DFT results

gaseous SnFBr3⁺, doublet, cation of: tribromofluorotin
functional: ωB97X-D3(BJ)
∠(Br–Sn–F)_max: 117 degrees